Simulation summary

| compound | symmetry | case | theory | remark | result |
|---|---|---|---|---|---|
| GeS | - | 2D form | PBE | doubtful | hole eff. mass (directional harmonic avg.) 0.808 m0 |
| ordered Cd0.5Hg0.5S | Cm, monoclinic | uniaxial [100] strain of +0.5% | r2SCAN | - | hole eff. mass (directional harmonic avg.) 0.220 m0; strain-induced change in total energy 0.070 meV atom⁻¹; tension-positive uniaxial stress 0.232 GPa |
| Zr3GeO8 | Pmmm, orthorhombic | - | r2SCAN | - | hole eff. mass (directional harmonic avg.) 2.126 m0 |
| Zn3In2Si3N8 | Pm, monoclinic | - | LDA | - | hole eff. mass (directional harmonic avg.) 0.824 m0 |
| ordered W0.5Mo0.5Se2 | P-6m2, hexagonal | -1% (0001) biaxial strain | GLLB-SC | - | hole eff. mass (directional harmonic avg.) 0.950 m0 |
| GaAl2BN4 | P3m1, trigonal | - | r2SCAN | - | hole eff. mass (directional harmonic avg.) 0.663 m0 |
| NaBiSn2O6 | P4mm, tetragonal | - | mBJ | doubtful | hole eff. mass (directional harmonic avg.) 2.117 m0 |
| CsRbF2 | P4/mmm | - | LDA | doubtful | hole eff. mass (directional harmonic avg.) 1.843 m0 |
| Mg2ZnSTe2 | P3m1, trigonal | - | PBE | - | hole eff. mass (directional harmonic avg.) 0.365 m0 |
| TaNbO5 | Pmc2_1, orthorhombic | -1.5% (010) biaxial strain | RPBE | - | hole eff. mass (directional harmonic avg.) 3.863 m0 |
| BN | P-6m2, hexagonal | +2% biaxial (0001) strain at constant perpendicular cell length | r²SCAN+rVV10 | doubtful | hole eff. mass (directional harmonic avg.) 0.958 m0 |
| W3S5Se | - | sheet | GLLB-SC | doubtful | hole eff. mass (directional harmonic avg.) 0.406 m0 |
| Al2TaNbS8 | C2, monoclinic | -1.5% (001) biaxial strain | RPBE | doubtful | hole eff. mass (directional harmonic avg.) 1.056 m0 |
| Ca2SbH | P-6m2, hexagonal | under an applied pressure of 6 GPa | LDA | - | hole eff. mass (directional harmonic avg.) 0.972 m0 |
| Sn3SSe5 | R3, rhombohedral | - | PBE+D3 | - | hole eff. mass (directional harmonic avg.) 0.594 m0 |
| Ba3HfZr2O9 | Cmmm, orthorhombic | - | PBEsol | doubtful | hole eff. mass (directional harmonic avg.) 1.158 m0 |
| Ga7AlP3As5 | Pm, monoclinic | -2% (001) biaxial strain | PBEsol | - | hole eff. mass (directional harmonic avg.) 0.162 m0; strain-induced change in total energy 10.10 meV atom⁻¹; mean in-plane stress (negative in compression) -3.717 GPa |
| Sr2PbTi3O9 | P4/mmm, tetragonal | under an applied pressure of 16 GPa | TPSS | - | hole eff. mass (directional harmonic avg.) 0.952 m0 |
| Ba2ZrTiO6 | P4/mmm, tetragonal | -2.25% (001) biaxial strain | optB88-vdW | doubtful | hole eff. mass (directional harmonic avg.) 1.250 m0 |
| thortveitite-type Cd2As2O7 | - | -0.75% (001) biaxial strain | PBE | doubtful: the differences between the cells may be largely numerical noise or rounding | hole eff. mass (directional harmonic avg.) 1.711 m0 |
| SrZrO3 | R3m, rhombohedral | - | LDA (VWN) | - | hole eff. mass (directional harmonic avg.) 1.320 m0 |
| Sr2HfGeO6 | Fm-3m, cubic | - | PBE | doubtful | hole eff. mass (directional harmonic avg.) 1.213 m0 |
| ordered In0.25Ga0.75S | P3m1, trigonal | - | PBE+D3(BJ) | - | hole eff. mass (directional harmonic avg.) 0.362 m0 |
| Zn3STe2 | C222, orthorhombic | -1.2% (001) biaxial strain | PBE | - | hole eff. mass (directional harmonic avg.) 0.233 m0; strain-induced change in total energy 1.671 meV atom⁻¹; mean in-plane stress (negative in compression) -0.811 GPa |